First-principles data

At the DD-PBE0 on HSE06 geometries level, the Rh_Zr defect in monoclinic zirconium(IV) oxide (charge +1, spin 1, about C1 symmetry, nucleus: Zr with 7 O at 2.03 to 2.32 Å, 3.45 Å from the atom with the most spin) (remark: hardly checked against measurements for such a metal; the isotropic part is numerically unsure by about 3 MHz; the isotropic part lacks core polarization) shows a ⁹¹Zr isotropic hyperfine coupling constant of -3.97 MHz.